Task: estimate the PBEsol on HSE06 geometries result for a Cl–Mg defect pair (Cl_O–Mg_Al) in α-Al₂O₃ (charge +1, spin 1/2, about C1 symmetry, nucleus: O with 4 Al at 1.89 to 2.08 Å, 2.37 Å from the atom with the most spin) (remark: this charge is never the stable one).
Answer: isotropic ¹⁷O hyperfine coupling a -20.0 MHz, axial ¹⁷O hyperfine coupling b (A∥ = a + 2b) -40.4 MHz, quadrupole coupling eQVzz/h of ¹⁷O -2.31 MHz and net spin on the atom (in its Voronoi cell) 0.251 electrons

Task: estimate the HSE result for a Ca–Sn defect pair (Ca_Hf–Sn_Hf) in monoclinic HfO₂ (charge -1, spin 1/2, about C1 symmetry, nucleus: O with 1 O at 2.16 Å and 3 Hf at 2.16 to 2.18 Å, 2.16 Å from the atom with the most spin) (remark: this charge is never the stable one).
Answer: isotropic ¹⁷O hyperfine coupling a -70.1 MHz, axial ¹⁷O hyperfine coupling b (A∥ = a + 2b) -79.7 MHz, quadrupole coupling eQVzz/h of ¹⁷O -7.61 MHz, field-gradient asymmetry η 0.17, net spin on the atom (in its Voronoi cell) 0.488 electrons and net s spin on the atom (in its PAW sphere) 0.012 electrons